compound & space group & method & remark & magnetic moment [μB/atom] \\
\hline
InGe2TaO8 & C2/c, No. 15 & r2SCAN & - & 0.00 \\
Ni2In2Ga & P-3m1, No. 164 & r2SCAN & - & 0.00 \\
KLuCdTe3 & Cmcm, No. 63 & r²SCAN+rVV10 & - & 0.00 \\
CaScGe2 & Pmmn, No. 59 & PBEsol & - & 0.00 \\
Y2CF2 & P-3m1, No. 164 & r2SCAN & - & 0.00 \\
LiLaBi & P63/mmc & r²SCAN+rVV10 & the magnetic order is undecided & 0.15 \\
SnGe2O6 & P42/mnm, No. 136 & r²SCAN+rVV10 & - & 0.00 \\